DFT results

crystal; space group; system; method; remark; result
alpha-Al2O3; R-3c; interstitial Pt, net spin 1 μB at charge -1 and 0 μB at charge -2, in a metastable form at charge -2; r²SCAN; "one charge is never the lowest (negative U); such energies were too low in their lab check"; "classical (Franck-Condon) emission energy for radiative electron capture at charge -1 0.46 eV; vertical excitation energy from the defect level to the CBM, initial charge state -2 3.36 eV; vertical optical emission energy, defect to valence band, charge -2 before capture 3.79 eV; Franck-Condon photoionization energy for hole release from charge -1 6.69 eV"
m-hafnium oxide; -; Nb_{Hf}-H_{i} complex, net spin moment: 0 μB for charge 0, 1 μB for charge -1; HISS; such values missed their lab check; "classical (Franck-Condon) emission energy for radiative electron capture at charge 0 0.86 eV; vertical excitation energy from the defect level to the CBM, initial charge state -1 2.83 eV"
beta-gallium oxide; -; F_{O}-V_{Ga} complex, 4 O around the Ga site (mean 1.84 Å) and 3 Ga around the O site (mean 1.91 Å), M = 2 μ_B for charge 0, 1 μ_B for charge -1; HSE; such energies were too low in their lab check; "classical (Franck-Condon) emission energy for radiative electron capture at charge 0 1.50 eV; vertical excitation energy from the defect level to the CBM, initial charge state -1 4.03 eV"
3C-silicon carbide; F-43m, #216; Cu_{Si} center, net spin moment: 3 μB for charge 0, 2 μB for charge -1; HISS; "the spin is unsure; such values missed their lab check"; "classical (Franck-Condon) emission energy for radiative electron capture at charge 0 0.82 eV; vertical excitation energy from the defect level to the CBM, initial charge state -1 1.41 eV; vertical optical emission energy, defect to valence band, charge -1 before capture 1.34 eV; Franck-Condon photoionization energy for hole release from charge 0 1.94 eV"
monoclinic zirconia; -; C_{i} center, net spin moment: 1 μB for charge +1, 0 μB for charge 0; HSE; "one charge is never the lowest (negative U); the host also self-traps holes; such energies were too low in their lab check"; "vertical optical emission energy, defect to valence band, charge 0 before capture 2.25 eV; Franck-Condon photoionization energy for hole release from charge +1 4.97 eV"
wurtzite gallium nitride; P63mc, #186; P_{N}-Ga_{i} complex, spin magnetic moments of 0 and 1 μB in charge states +3 and +2, respectively, metastable in charge state +3; DD-r²SCAN; "one charge is never the lowest (negative U); such values missed their lab check"; "classical (Franck-Condon) emission energy for radiative electron capture at charge +3 0.90 eV; vertical excitation energy from the defect level to the CBM, initial charge state +2 2.57 eV; vertical optical emission energy, defect to valence band, charge +2 before capture 1.12 eV; Franck-Condon photoionization energy for hole release from charge +3 2.79 eV"
diamond cubic silicon; -; As_{Si}-Te_{Si} complex, net spin moment: 1 μB for charge +2, 0 μB for charge +1; HSE; "it has rearranged away from the named sites; the pair isn't bound at some charges; such energies were too low in their lab check"; "classical (Franck-Condon) emission energy for radiative electron capture at charge +2 0.76 eV; Franck-Condon photoionization energy for hole release from charge +2 0.38 eV"